Compound & Space group & Functional & Incompressibility [GPa] & measured \\
\hline
GaNbZn$_2$ & No. 123 & r2SCAN & 140 & - \\
rock salt CdTe & No. 225 & r²SCAN+rVV10 & 57 & bulk modulus 68.7 GPa (6-coordinate, high-pressure phase) \\